compound; space group; theory; result; expt.
Mn2Ni3Ga; #164; r2SCAN; "site-projected magnetic moment of Mn 3.70 μB; site-projected magnetic moment of Ga -0.03 μB"; -
Rb3MgCl5; #140; r²SCAN+rVV10; "electric field gradient V_zz at Mg -0.47 ×10²¹ V/m²; EFG asymmetry parameter η at the Mg site 0.00; Mg NQCC (absolute value) 2.24 MHz; highest Mg NQR frequency 0.672 MHz"; -
ZrGeF6; #225; r²SCAN shifted to the HSE06 gap; "direct-transition absorption onset at α = 10 × 10⁴ cm⁻¹ 6.29 eV; α at 589 nm (direct transitions only) 0.00 per μm; photovoltaic efficiency limit of a 0.5 μm film from direct optical transitions 0.0 %"; -
NaBiCd2F8; #139; r2SCAN; "mean net atomic charge of Na from Bader analysis 0.91 e; mean net atomic charge of Bi from Bader analysis 2.27 e; mean net atomic charge of Cd from Bader analysis 1.53 e; mean net atomic charge of F from Bader analysis -0.78 e"; -
YMg11Pd; #12; r2SCAN; compression modulus 47 GPa; -
Pa3Ni4Si4; #71; r2SCAN; computed band-gap energy 0.00 eV; -
KPO2NH; #148; r2SCAN; "electric field gradient V_zz at N -7.30 ×10²¹ V/m²; EFG asymmetry parameter η at the N site 0.04; N NQCC (absolute value) 3.61 MHz; highest N NQR frequency 2.74 MHz; electric field gradient V_zz at H 3.02 ×10²¹ V/m²; EFG asymmetry parameter η at the H site 0.15"; -
indium vanadate; #30; r2SCAN; "energy above the convex hull 60 meV/atom; cohesive energy 5.29 eV per atom; volumetric mass density 5.58 g/cm^3"; InVO4 (phase not stated): density = 4.61 g/cm³ (crystalline phase)
Ba5(PO4)3Br; P63/m; r2SCAN; "B/G 2.10; longitudinal sound velocity 4.66 km s⁻¹; sound velocity v_T (shear mode) 2.52 km s⁻¹; mean acoustic wave velocity 2.81 km s⁻¹; Θ_D 325 K; glass limit of κ_lat 0.81 W m-1 K-1"; -
Hf3CoCu2Al3; #189; r2SCAN; "abs. cross section per particle volume (small sphere in water, 400–700 nm) 14 μm²/μm³; abs. cross section per particle volume (small sphere in water, 700–1350 nm) 5.4 μm²/μm³"; -
C28H18Eu2N4O16S2; #2; r²SCAN+rVV10; "N 2p electron count per atom (filled states) 3.7; DOS-weighted average of E − E_F over occupied N 2p states -5.22 eV; H 1s electron count per atom (filled states) 0.6; DOS-weighted average of E − E_F over occupied H 1s states -6.56 eV; Eu 5d electron count per atom (filled states) 1.1; DOS-weighted average of E − E_F over occupied Eu 5d states -4.43 eV"; -
Bi2CuFeO6; #146; r²SCAN+U; "energy above the convex hull 40 meV/atom; volumetric mass density 8.70 g/cm^3; formation energy per atom including spin-orbit coupling -1.177 eV per atom"; -
Cs3Ca2PuCl9; #164; r²SCAN+rVV10; "ab-plane effective electron mass 2.6 m0; c-axis electron effective mass 2.6 m0"; -
La2Rh4CuGa3; #115; r2SCAN; "mean Bader atomic volume of lanthanum 21.1 Å^3; mean Bader atomic volume of rhodium 21.1 Å^3; mean Bader atomic volume of copper 14.5 Å^3; mean Bader atomic volume of gallium 14.8 Å^3"; -
Ba2LuCu3O6; #123; r²SCAN+U; "mean net atomic charge of Ba from Bader analysis 1.53 e; mean net atomic charge of Lu from Bader analysis 2.22 e; mean net atomic charge of Cu from Bader analysis 0.86 e; mean net atomic charge of O from Bader analysis -1.31 e"; -
Sc3TiC2Se2; #156; r2SCAN; "mean net atomic charge of Sc from Bader analysis 1.72 e; mean net atomic charge of Ti from Bader analysis 1.69 e; mean net atomic charge of C from Bader analysis -2.14 e; mean net atomic charge of Se from Bader analysis -1.28 e"; -